Calculated properties

beta-gallia in C2/m, gallium vacancy, charge +2, spin 3/2, on the Ga site with 4 O at a mean 1.84 Å, about C1 symmetry, nucleus: Ga with 6 O at 1.90 to 2.11 Å, 1.98 Å from the atom with the most spin | HSE (remark: a lower, rearranged state exists; the state is in doubt; the ground state is unsure; the isotropic part lacks core polarization) | Fermi contact term for ⁶⁹Ga -27.1 MHz | Ga-69 dipolar hyperfine constant A$_{dip}$ (A∥ = A$_{iso}$ + 2A_dip) -0.34 MHz
wurtzite gallium(III) nitride in P6$_3$mc, pair made of aluminum substituting for gallium and interstitial nitrogen, charge 0, spin 1/2, about C1 symmetry, nucleus: Ga with 4 N at 1.91 to 1.95 Å, 5.38 Å from the atom with the most spin | r2SCAN on HSE06 geometries (remark: the isotropic part lacks core polarization; in a test radical the isotropic part was over 25% off the all-electron value) | Fermi contact term for ⁶⁹Ga 9.86 MHz | Ga-69 dipolar hyperfine constant A$_{dip}$ (A∥ = A$_{iso}$ + 2A_dip) 1.14 MHz
ZB gallium(III) arsenide, pair made of an arsenic vacancy and a gallium vacancy, charge -1, spin 1/2, about Cs symmetry, nucleus: Ga with 3 As at 2.40 to 2.41 Å, 4.24 Å from the atom with the most spin, mean of 2 alike | r2SCAN on HSE06 geometries (remark: this charge is never the stable one; the isotropic part lacks core polarization; in a test radical the isotropic part was over 25% off the all-electron value) | Fermi contact term for ⁶⁹Ga 26.9 MHz | Ga-69 dipolar hyperfine constant A$_{dip}$ (A∥ = A$_{iso}$ + 2A_dip) 14.4 MHz
IGZO in P2/m, pair made of an indium vacancy and an oxygen vacancy, Ga and Zn ordered in rows, charge 0, spin 1/2, on the In site with 6 O at a mean 2.19 Å and the O site with 3 In and 1 Zn at a mean 2.12 Å, about Cs symmetry, nucleus: Ga with 5 O at 1.87 to 2.17 Å, 4.81 Å from the atom with the most spin, mean of 2 alike | r2SCAN on HSE06 geometries (remark: the isotropic part lacks core polarization; in a test radical the isotropic part was over 25% off the all-electron value) | Fermi contact term for ⁶⁹Ga -7.75 MHz | Ga-69 dipolar hyperfine constant A$_{dip}$ (A∥ = A$_{iso}$ + 2A_dip) 0.31 MHz
zinc-blende GaP in F-43m, interstitial H, charge 0, spin 1/2, about C3v symmetry, nucleus: Ga with 4 P at 2.37 to 2.63 Å, with the most spin | DD-PBE0 on HSE06 geometries (remark: this charge is never the stable one; the isotropic part lacks core polarization) | Fermi contact term for ⁶⁹Ga 1341 MHz | Ga-69 dipolar hyperfine constant A$_{dip}$ (A∥ = A$_{iso}$ + 2A_dip) 61.6 MHz
diamond cubic silicon, pair made of gallium on a lattice site and iron in an interstitial position, charge +1, spin 2, about Cs symmetry, nucleus: Ga with 4 Si at 2.34 to 2.49 Å and 1 Fe at 2.43 Å, part of the defect, 2.43 Å from the atom with the most spin | DD-PBE0 on HSE06 geometries (remark: the isotropic part lacks core polarization) | Fermi contact term for ⁶⁹Ga -14.7 MHz | Ga-69 dipolar hyperfine constant A$_{dip}$ (A∥ = A$_{iso}$ + 2A_dip) -4.96 MHz